FRhS (P21/c, #14) was studied in DFT (r2SCAN), where its ⟨V_Bader⟩(Rh) equals 14.1 Å^3, its ⟨V_Bader⟩(S) equals 17.7 Å^3 and its ⟨V_Bader⟩(F) equals 11.5 Å^3.
monoclinic thallium gallium diselenide (C2/c, #15) was studied in r2SCAN+rVV10, where its ⟨V_Bader⟩(Tl) equals 30.9 Å^3, its ⟨V_Bader⟩(Ga) equals 14.1 Å^3 and its ⟨V_Bader⟩(Se) equals 32.9 Å^3.
Within DFT (r2SCAN), Mg2PtSn2 (P-1, #2) is found to have a mean ε2 over 800–2500 nm (interband only, no Drude term) of 27.
Within DFT (r2SCAN), bismuth scandate (Pnma, #62) is found to have an occupation n_2p per O atom of 5.0 and a band center ε_2p − E_VBM of occupied O states of -2.08 eV.
CuIn5S8 thiospinel was studied in DFT (r2SCAN), where its Cu–S nearest-neighbor distance equals 2.36 angstrom and its In–S nearest-neighbor distance equals 2.49 angstrom.
BrHPbS (C2/m, #12) was studied in r2SCAN+rVV10, where its hole effective mass along the b axis equals 0.70 m₀, its effective hole mass along a direction tilted 10° from the c axis equals 1.4 m₀ and its hole effective mass at 10 degrees from the direction perpendicular to the bc plane equals 2.8 m₀.
AgInSiSe4 (I-4) was studied in r2SCAN+rVV10, where its B/G ratio equals 2.00, its longitudinal wave speed cL equals 3.47 km/s, its speed of sound (transverse waves) equals 1.90 km/s, its Debye sound velocity vD equals 2.12 km/s, its T_Debye equals 215 K and its κL,min equals 0.47 W m-1 K-1.
Within r2SCAN+rVV10 shifted to the HSE06 gap, Cr2K2Se6U (C2/m, #12) is found to have a refractive index in the long-wavelength limit of 2.48, a high-frequency relative permittivity of 6.13, an index of refraction at 589 nm of 2.70, a static electronic birefringence of 0.364, a double refraction for 589 nm light of 0.652 and a photon energy hν at the 1 per micron onset of direct absorption of 1.88 eV.
Within r2SCAN+U+rVV10, ClCsI2Mn (P4/mmm, #123) is found to have a ⟨V_Bader⟩(Cs) of 37.6 Å^3, a ⟨V_Bader⟩(Mn) of 12.9 Å^3, a ⟨V_Bader⟩(I) of 45.7 Å^3 and a ⟨V_Bader⟩(Cl) of 31.4 Å^3.
Within DFT (r2SCAN), AgAu3La2 (Fmmm, #69) is found to have an ε2^inter(3 eV) of 4.4 and an ε2^inter(5 eV) of 6.5.
Within DFT (r2SCAN), Ba2Pd6InP (R-3m) is found to have a K0 of 82 GPa.
Ta3MnAl2C (Fd-3m) was studied in DFT (r2SCAN), where its Vzz at the Ta nucleus equals -23.7 ×10²¹ V/m², its Ta quadrupolar asymmetry parameter ηQ equals 0.46, its Ta quadrupolar coupling constant CQ (absolute value) equals 1819 MHz, its highest Ta NQR frequency equals 381 MHz, its Vzz at the Mn nucleus equals 1.63 ×10²¹ V/m² and its Mn quadrupolar asymmetry parameter ηQ equals 0.00.